Computed values

formula & space group & functional & remark & excess enthalpy over a mechanical mixture of I212121 YTiNO$_2$ and I212121 YHfNO$_2$ [meV/atom] \\
\hline
ordered YHf$_{0.5}$Ti$_{0.5}$NO$_2$ & C2 & r2SCAN & doubtful: the cell and its end members may not have kept one structure & 7.585 \\